First-principles data

When an Al substitutional on Si next to a F substitutional on C (AlSi–FC) in 4H-SiC (P6$_{3}$mc, no. 186) is calculated with DFT-r2SCAN, the trap level E$_{t}$ − E$_{v}$ (0/2+) is 1.06 eV.
When a Tl monovacancy (VTl) in monoclinic thallium hafnium selenide Tl$_{2}$HfSe$_{3}$ (P2$_{1}$/m, no. 11) (reduced coordinates (0.06, 0.25, 0.16), position 2e) is calculated with DFT-HSE06, the trap level E$_{t}$ − E$_{v}$ (1-/0) is 0.00 eV and the trap depth E$_{c}$ − E$_{t}$ (1-/0) is 1.02 eV.
When a Co substitutional on Y (CoY) in rhombohedral Sr$_{6}$YAl(BO$_{3}$)$_{6}$ (R$\bar{3}$, no. 148) is calculated with r2SCAN with HSE06 band edges (remark: further charges may be stable), the trap level E$_{t}$ − E$_{v}$ (0/1+) is 1.37 eV, the trap depth E$_{c}$ − E$_{t}$ (0/1+) is 5.45 eV, the trap level E$_{t}$ − E$_{v}$ (1-/0) is 2.46 eV, the trap depth E$_{c}$ − E$_{t}$ (1-/0) is 4.36 eV, the trap level E$_{t}$ − E$_{v}$ (2-/1-) is 5.68 eV and the trap depth E$_{c}$ − E$_{t}$ (2-/1-) is 1.14 eV.
When a Si antisite on the Mg site (SiMg) in monoclinic Ba$_{2}$MgSi$_{2}$O$_{7}$ is calculated with DFT-HSE06, the trap level E$_{t}$ − E$_{v}$ (0/2+) is 4.80 eV and the trap depth E$_{c}$ − E$_{t}$ (0/2+) is 1.46 eV.
When N vacancy in WN2 (Fd-3m) is calculated with r2SCAN with HSE06 band edges, the trap level E$_{t}$ − E$_{v}$ (0/1+) is 1.37 eV and the trap depth E$_{c}$ − E$_{t}$ (0/1+) is 0.00 eV.
We ran DFT-HSE06 on S on N's site next to Y on Al's site in wurtzite AlN (P63mc) and found that its trap level E$_{t}$ − E$_{v}$ (0/1+) is 5.06 eV and its trap depth E$_{c}$ − E$_{t}$ (0/1+) is 0.54 eV.
We ran DFT-HSE06 on a N substitutional on S (NS) in orthorhombic Cu$_{2}$ZnSiS$_{4}$ (Pmn2$_{1}$, no. 31) (on the 2a site, fractional coordinates 0, 0.68, 0.34) (remark: further charges may be stable) and found that its trap level E$_{t}$ − E$_{v}$ (1-/0) is 0.60 eV and its trap depth E$_{c}$ − E$_{t}$ (1-/0) is 2.07 eV.
We ran DD-RSH-CAM on a P monovacancy (VP) in monoclinic strontium scandium phosphide Sr$_{3}$ScP$_{3}$ (P2$_{1}$/c, no. 14) (reduced coordinates (0.38, 0.08, 0.66), position 4e) and found that its trap level E$_{t}$ − E$_{v}$ (2+/3+) is 0.30 eV, its trap depth E$_{c}$ − E$_{t}$ (2+/3+) is 2.38 eV, its trap level E$_{t}$ − E$_{v}$ (1+/2+) is 1.23 eV, its trap depth E$_{c}$ − E$_{t}$ (1+/2+) is 1.45 eV, its trap level E$_{t}$ − E$_{v}$ (0/1+) is 2.34 eV and its trap depth E$_{c}$ − E$_{t}$ (0/1+) is 0.34 eV.